DFT results

We ran rev-vdW-DF2//r2SCAN+rVV10 on HfCl4 adsorbed on a full inhibitor layer of aniline (bound by aniline → aniline*; 3.3 per nm²), less one molecule per cell, on amorphous HfO2 with 6.7 F per nm² (1.19 nm² cell) (remark: not checked against measurements; includes a rearrangement of the surface; it binds more strongly between the inhibitors; one patch of a glass that a learned potential made; the slab has a lower form) and found that its molecular ΔE_ads (negative for binding) is -1.02 eV.
We ran optB88-vdW//r2SCAN+rVV10 on W(CO)6 adsorbed on a full inhibitor layer of aniline (bound by aniline → C6H6N* + ½ H2; 4.5 per nm²) on clean TiN(100) (cell footprint 1.78 nm²) (remark: not checked against measurements; its electronic state is in doubt) and found that its molecular ΔE_ads (negative for binding) is -0.42 eV.
We ran optB88-vdW//r2SCAN+rVV10 on isopropoxodimethylaluminium adsorbed on a full inhibitor layer of aniline (bound by aniline → C6H6N* + ½ H2; 2.7 per nm²), less one molecule per cell, on bare W(110) slab (cell footprint 1.48 nm²) (remark: not checked against measurements) and found that its molecular ΔE_ads (negative for binding) is -1.87 eV.
We ran optB88-vdW//r2SCAN+rVV10 on tris(tert-butoxy)(hydroxy)silane adsorbed on a full inhibitor layer of aniline (bound by aniline → C6H6N* + ½ H2; 1.9 per nm²), less one molecule per cell, on bare Ru(0001) slab (cell footprint 1.57 nm²) (remark: not checked against measurements) and found that its molecular ΔE_ads (negative for binding) is -1.83 eV.
We ran rev-vdW-DF2//r2SCAN+rVV10 on tris(dimethylamino)silane adsorbed on a full inhibitor layer of butanethiol (bound by BuSH → C4H9S* + ½ H2; 6.1 per nm²) on bare Cu(111) slab (cell footprint 1.48 nm²) (remark: not checked against measurements) and found that its molecular ΔE_ads (negative for binding) is -0.40 eV.
When (ethylcyclopentadienyl)(pyrrolyl)ruthenium adsorbed on a full inhibitor layer of (dimethylamino)trimethylsilane (bound by SiMe3(NMe2) + H* → SiC3H9* + C2H7N; 2.8 per nm²), less one molecule per cell, on amorphous SiO2 with 4.1 OH/nm² (cell footprint 1.45 nm²) is calculated with optB88-vdW//r2SCAN+rVV10 (remark: not checked against measurements; one patch of a glass that a learned potential made; the slab has a lower form), the molecular ΔE_ads (negative for binding) is -0.97 eV.
We ran optB88-vdW//r2SCAN+rVV10 on H2 adsorbed on m-ZrO2(-111), hydroxylated with 4.5 μ2-OH per nm², bearing the product of O-H* + MoO2Br2 → O-MoO2Br* + HBr (cell footprint 1.33 nm²) (remark: not checked against measurements) and found that its molecular ΔE_ads (negative for binding) is -0.18 eV.